Computed values

* gas-phase reaction RuCp(SiH3)(CO)2 → RuCp(CO)2 + SiH3: PBE0-D3(BJ) Ru-Si distance to the leaving ligand in the reactant 2.386 Å, total Wiberg-Mayer bond order to the leaving ligand 0.69, relaxed force constant of the bond that breaks 170 N/m, Bader charge on the leaving ligand in the reactant 0.24 e, electronic dissociation energy to unrelaxed fragments 316 kJ/mol